Compound & Space group & System & Theory & Remark & Result & experimental value \\
\hline
Sr2Nb2O7 & Cmc21 & - & r2SCAN & - & density 5.15 g/cm³; energy above competing phases -9 meV/atom; cohesive energy 6.50 eV/atom & density = 5.206 g/cm³ (from XRD lattice parameters) \\
Al2 Cu1 La2 Nd1 O9 & C2/c, #15 & - & HSE06 & 4f levels left out & computed least direct gap 2.34 eV & - \\
BePdSe2 & P42/mmc & (100) surface & r2SCAN & - & surface energy 0.7 J/m2 & - \\
TlZrSc$_2$P$_2$S$_2$ & R$\bar{3}$m, No. 166 & - & r2SCAN & - & net magnetic moment 0.0 μB/atom & - \\
(110) Ga$_4$ZnBe$_3$As$_4$Te$_4$ surface & P222$_1$, No. 17 & - & r2SCAN+rVV10 & - & ionization energy 5.2 eV & - \\
BaBeSiO2F4 & P21 & - & r2SCAN & - & formation energy -3.6 eV/atom & - \\
BiCuCl4 & I41/a & - & r2SCAN & - & density 4.93 g/cm³; energy above competing phases 18 meV/atom; cohesive energy 2.82 eV/atom & - \\
rock-salt strontia & Fm$\bar{3}$m, No. 225 & - & G0W0 with spin-orbit coupling & - & computed band gap 5.6 eV & band gap = 5.7 eV \\
Pb6Sc7Hf8N12 & P-3m1 & - & r2SCAN & - & volume 16 Å³/atom & - \\
Zr4NbMoC2N2 & Pmma & (001) surface & r2SCAN & - & work function 2.4 eV & - \\
Th$_2$PtN$_2$ & P$\bar{3}$m1, No. 164 & - & r2SCAN+rVV10 & - & formation energy -1.7 eV/atom & - \\
ordered Mg$_{0.5}$Zn$_{0.5}$S & I$\bar{4}$2d, No. 122 & - & r2SCAN+rVV10 & - & computed band gap 3.4 eV & - \\